DFT (LDA) predicts that PbCdSSe (space group Pmm2) has a computed minimum direct energy gap of 1.161 eV. DFT-r2SCAN predicts that L12 Pt<sub>3</sub>Sc (space group Pm-3m) has a density of states within about 0.2 eV of the Fermi energy of 0.640 states/eV per atom and a ⟨v<sub>F</sub>⟩ of 4.151 10⁵ m/s. WC+SOC gives Ge<sub>3</sub>Sn<sub>4</sub> (space group C2/m) a density of states within about 0.2 eV of the Fermi energy of 0.483 states/eV per atom. DFT-PBEsol predicts that AlIn<sub>4</sub>N<sub>6</sub>Sc (space group P3m1) (10 GPa) (remark: without LO-TO splitting) has a maximum zone-center phonon frequency (no LO-TO splitting) of 791 cm-1. DFT (LDA) predicts that NTi has a D(E<sub>F</sub>) of 0.400 states/eV per atom, a ⟨v<sub>F</sub>⟩ of 7.462 10⁵ m/s, a VRH shear modulus G of 211.3 GPa, a Young's modulus (Voigt–Reuss–Hill average) of 518.2 GPa, a C<sub>11</sub> of 686.9 GPa and a C<sub>12</sub> of 129.7 GPa. Experimentally, it has a shear modulus of 192 GPa (cubic), a Young's modulus of 350 GPa, a C11 of 625 GPa (cubic) and a C12 of 171 GPa (cubic). DFT-PBE gives AsCd<sub>2</sub>Cl (space group P3m1) (under biaxial strain of +2.4% in the (0001) plane, other dimensions fixed) a mean distance to the closest neighbouring atom of 2.670 angstrom, a smallest first-neighbour distance of arsenic of 2.572 angstrom and a distance from As to its farthest first-shell neighbor of 2.663 angstrom. PET-OMat-S+D3(BJ) (machine-learned potential) gives ordered Ga<sub>0.5</sub>Al<sub>0.5</sub>N (space group P3m1) (under uniaxial strain of +0.5% in the [1-100] direction) an elastic strain energy of 0.269 meV atom⁻¹ and a uniaxial stress σ (positive in tension) of 1.579 GPa. rev-vdW-DF2 predicts that ClGa<sub>2</sub>Sb (space group P-6m2) (1 GPa) has a unit cell dimension a of 3.589 angstrom, a length of lattice vector c of 19.12 angstrom, a mass density of 4.621 g/cm^3, a mean distance to the closest neighbouring atom of 2.610 angstrom, a smallest first-neighbour distance of chlorine of 2.636 angstrom and a distance from Cl to its farthest first-shell neighbor of 2.636 angstrom.